Simulation summary

crystal & case & theory & remark & TS C···H distance (bond cleavage) [Å] & H-O bond length in the transition state (forming bond) [Å] & absolute value of the transition-state imaginary frequency, frozen slab [cm^-1] & q$_{Bader}$(ads) at the TS [e] & ZPE(TS) − ZPE(reactant state) [eV] \\
\hline
the reaction CH3CH2C(O)CHCHCCHCH* + O* → CH3CH2C(O)CCHCCHCH* + OH* on Mo(110) & - & rev-vdW-DF2 & - & 1.52 & 1.24 & 1449 & -3.17 & -0.12 \\
the reaction CH3NC(CH2)O* + O* → CH3NC(CH)O* + OH* on Ru(10-11) & - & rev-vdW-DF2 & - & 1.45 & 1.29 & 1487 & -1.39 & -0.14 \\
reaction Ir(MeCp)(chd)* + O* → Ir(cyclo[CH2CHCHCHCHCH])(MeCp)* + OH* on Ir(111) precovered with 7.4 O per nm² & 1.61 nm² cell, chd: 1,3-cyclohexadiene & rev-vdW-DF2 & the barrier may be too high, as the path starts above the reactants' lowest state & 1.21 & 1.46 & 371 & 0.09 & -0.08 \\